DFT results

When InGa4As2P3 (P1) is calculated with PET-OMat-S+D3(BJ) (machine-learned potential), the incompressibility is 71 GPa.